| Compound | Space group | System | Method | Remark | Result |
|---|---|---|---|---|---|
| Pd5AgZn4 | P4/mmm | neutral zinc vacancy (site 2 of 2), 40-atom cell, from the pure elements | PET-OMat-S (machine-learned potential) | - | ΔE_f 1.8 eV |
| UNiPt4 | F-43m | - | r2SCAN-L | doubtful: it includes the strain energy of another functional's geometry | ΔE_f -0.4 eV/atom |